Computed values

According to PET-OMat-S (machine-learned potential), monoclinic Nb6C5 ((010)-plane biaxial strain: +4.5%, cell clamped out of plane) has an energy difference ΔE with respect to the unstrained lattice of 76.39 meV/atom and a ⟨σ∥⟩ (tension positive) of 19.65 GPa.